Computed values

- yttrium beryllium boride (Y3BeB5) [P-62m]: PBE formation enthalpy -0.45 eV atom⁻¹
- CrCoPt2 intermetallic [P4/mmm]: r²SCAN shear modulus μ 111 GPa, elastic modulus (E) 282 GPa
- cesium sodium tantalum sulfide (CsNa2TaS4) [I-42m]: r²SCAN crystallographic density D_x 3.42 g/cm³, signed distance to the hull of all other phases (positive above) 15 meV atom⁻¹, atomization energy per atom 4.23 eV atom⁻¹
- cadmium manganese oxide (Cd2Mn3O8) [C2/m], transition: Curie: r2SCAN+U fit to orders, mean field Curie temperature T_C in the mean-field approximation (energy-mapping method) 96 K
- cesium gold antimonide (Cs3Au3Sb2) [Cmce]: r²SCAN crystallographic density D_x 6.39 g/cm³, signed distance to the hull of all other phases (positive above) -44 meV atom⁻¹, atomization energy per atom 2.76 eV atom⁻¹
- RbCrH2O [Cmcm]: r²SCAN max. atomic moment 2.04 Bohr magnetons, J_s 0.00 T, energetic preference for ferromagnetism over the lowest-lying alternative ordering -211 meV per magnetic atom
- Cs2MoO(P2O7) [Pba2]: r2SCAN+U mean atomic volume 17.5 Å³/atom
- potassium scandium indium sulfide (KSc2InS4) [P2/m]: r2SCAN+rVV10 signed distance to the hull of all other phases (positive above) 30 meV atom⁻¹